r2SCAN+rVV10 run on Zr2Au3Al5 [Cmc21] finished: crystal density = 8.63 g/cm³, E_compound − E_competing phases = 14 meV per atom, cohesive energy of the solid = 4.79 eV atom⁻¹, D(EF) = 0.26 per eV per atom
r2SCAN+D4 run on monoclinic Hg2TeCl3 [P21/c, no. 14] finished: crystal density = 6.21 g/cm³, E_compound − E_competing phases = 6 meV per atom
r2SCAN+rVV10 run on orthorhombic Ga3CuCa4 [Amm2, no. 38] finished: crystal density = 3.59 g/cm³, E_compound − E_competing phases = 34 meV per atom, cohesive energy of the solid = 3.16 eV atom⁻¹, D(EF) = 0.52 per eV per atom
r2SCAN run on triclinic AuSeO3 [P-1, no. 2] finished: crystal density = 6.61 g/cm³, E_compound − E_competing phases = 22 meV per atom, cohesive energy of the solid = 3.37 eV atom⁻¹
r2SCAN run on erbium stannate pyrochlore finished: crystal density = 8.25 g/cm³, E_compound − E_competing phases = -47 meV per atom
r2SCAN+rVV10 run on orthorhombic Cr2VC2 [Cmcm, no. 63], spin-unpolarized finished: crystal density = 6.56 g/cm³, cohesive energy of the solid = 5.72 eV atom⁻¹, D(EF) = 0.69 per eV per atom
r2SCAN+rVV10 run on rhombohedral GeSbTe3 [R3m, no. 160] finished: crystal density = 6.37 g/cm³, E_compound − E_competing phases = 44 meV per atom, cohesive energy of the solid = 2.94 eV atom⁻¹, D(EF) = 0.52 per eV per atom
r2SCAN run on Bi7Al8W(BO3)16 [C2] finished: crystal density = 4.36 g/cm³, E_compound − E_competing phases = 92 meV per atom, cohesive energy of the solid = 6.03 eV atom⁻¹
r2SCAN run on orthorhombic Zn9Pd2Ca3 [Immm, no. 71] finished: crystal density = 6.09 g/cm³, E_compound − E_competing phases = 20 meV per atom, cohesive energy of the solid = 2.38 eV atom⁻¹, D(EF) = 0.40 per eV per atom
r2SCAN+rVV10 run on tetragonal PbTl4Te3 [I4/mcm, no. 140] finished: crystal density = 9.00 g/cm³, E_compound − E_competing phases = -15 meV per atom, cohesive energy of the solid = 2.88 eV atom⁻¹ [measured: density = 9.161 g/cm³ (tetragonal, calculated from measured lattice parameters, X-ray)]
r2SCAN+U run on orthorhombic CoCu2TeO6 [I212121, no. 24] finished: crystal density = 6.19 g/cm³, E_compound − E_competing phases = 4 meV per atom
PBEsol run on Sc6TcPd5 [Cmmm] finished: crystal density = 7.26 g/cm³, E_compound − E_competing phases = -6 meV per atom, D(EF) = 0.60 per eV per atom
r2SCAN+rVV10 run on cubic lanthanum titanium trioxide [Pm-3m, no. 221] finished: crystal density = 6.46 g/cm³, E_compound − E_competing phases = 38 meV per atom, cohesive energy of the solid = 7.09 eV atom⁻¹, D(EF) = 0.40 per eV per atom
r2SCAN+rVV10 run on Mg3NF3 [Pm-3m] finished: crystal density = 3.24 g/cm³, E_compound − E_competing phases = -16 meV per atom, cohesive energy of the solid = 4.70 eV atom⁻¹ [measured: density = 3.18 g/cm³ (cubic, X-ray density, powder X-ray diffraction)]
r2SCAN run on orthorhombic Ni5DyP2 [Immm, no. 71] finished: crystal density = 8.47 g/cm³, E_compound − E_competing phases = 10 meV per atom, D(EF) = 0.73 per eV per atom
r2SCAN run on tetragonal Pd6MnTa [P4/mmm, no. 123] finished: crystal density = 12.04 g/cm³, E_compound − E_competing phases = -39 meV per atom, cohesive energy of the solid = 4.94 eV atom⁻¹, D(EF) = 0.25 per eV per atom
r2SCAN+rVV10 run on orthorhombic Hf5Sc5Si6 [Amm2, no. 38] finished: crystal density = 7.07 g/cm³, E_compound − E_competing phases = 54 meV per atom, cohesive energy of the solid = 5.99 eV atom⁻¹, D(EF) = 0.71 per eV per atom
r2SCAN+rVV10 run on monoclinic Y3AsTe3 [P21/m, no. 11] finished: crystal density = 5.50 g/cm³, E_compound − E_competing phases = 53 meV per atom, cohesive energy of the solid = 5.05 eV atom⁻¹, D(EF) = 0.07 per eV per atom
r2SCAN run on rhombohedral Pb4SeS3 [R-3m, no. 166] finished: crystal density = 7.62 g/cm³, E_compound − E_competing phases = 4 meV per atom, cohesive energy of the solid = 3.50 eV atom⁻¹
r2SCAN run on cubic Be3ZnTe4 [P-43m, no. 215] finished: crystal density = 5.19 g/cm³, E_compound − E_competing phases = 16 meV per atom, cohesive energy of the solid = 3.22 eV atom⁻¹
r2SCAN+rVV10 run on BaGaAlSe4 [P4/nbm] finished: crystal density = 4.61 g/cm³, E_compound − E_competing phases = -1 meV per atom, cohesive energy of the solid = 4.23 eV atom⁻¹
r2SCAN+rVV10 run on triclinic potassium dihydrogen phosphate [P-1, no. 2] finished: crystal density = 2.40 g/cm³, E_compound − E_competing phases = 7 meV per atom, cohesive energy of the solid = 4.56 eV atom⁻¹ [measured: KH2PO4 (I-42d): density = 2.338 g/cm³ (298 K)]
r2SCAN run on rhombohedral HgCa18Sr8O27 [R-3m, no. 166] finished: crystal density = 4.28 g/cm³, E_compound − E_competing phases = 34 meV per atom, cohesive energy of the solid = 5.41 eV atom⁻¹
r2SCAN+rVV10 run on corundum-type gallium oxide finished: crystal density = 6.50 g/cm³, E_compound − E_competing phases = 6 meV per atom, cohesive energy of the solid = 5.06 eV atom⁻¹ [measured: density = 6.44 g/cm³ (corundum, calculated from unit cell); Ga2O3 (C2/m): cohesive energy = 4.94 eV per atom (heats of formation)]
r2SCAN run on CaCu5 [P6/mmm] finished: crystal density = 6.73 g/cm³, E_compound − E_competing phases = -31 meV per atom, cohesive energy of the solid = 3.71 eV atom⁻¹, D(EF) = 0.38 per eV per atom
r2SCAN+rVV10 run on Pb4SBr6 [Cm] finished: crystal density = 6.63 g/cm³, E_compound − E_competing phases = 23 meV per atom, cohesive energy of the solid = 3.18 eV atom⁻¹
LDA run on ZrNb5C6 [C2/m] finished: crystal density = 7.84 g/cm³, E_compound − E_competing phases = 9 meV per atom, D(EF) = 0.35 per eV per atom
r2SCAN+rVV10 run on β-tin monosulfide [Cmcm, no. 63] finished: crystal density = 5.25 g/cm³, E_compound − E_competing phases = 23 meV per atom, cohesive energy of the solid = 3.77 eV atom⁻¹ [measured: SnS (Pnma): cohesive energy = 682 kJ/mol (heats of formation); SnS (orthorhombic, Pnma): density = 5.22 g/cm³ (298 K)]
r2SCAN+rVV10 run on monoclinic HgAg4Ge2S7 [Cc, no. 9] finished: crystal density = 5.36 g/cm³, E_compound − E_competing phases = 4 meV per atom, cohesive energy of the solid = 3.36 eV atom⁻¹ [measured: density = 5.321 g/cm³ (monoclinic, calculated from X-ray cell)]
r2SCAN run on Ba2Mn2As2O [C2/m] finished: crystal density = 5.65 g/cm³, E_compound − E_competing phases = -21 meV per atom, cohesive energy of the solid = 4.25 eV atom⁻¹
r2SCAN+rVV10 run on orthorhombic Dy2Se2S [Immm, no. 71] finished: crystal density = 6.29 g/cm³, E_compound − E_competing phases = 40 meV per atom
r2SCAN run on MgSnN2 [Pna21] finished: crystal density = 5.10 g/cm³, E_compound − E_competing phases = -111 meV per atom, cohesive energy of the solid = 4.14 eV atom⁻¹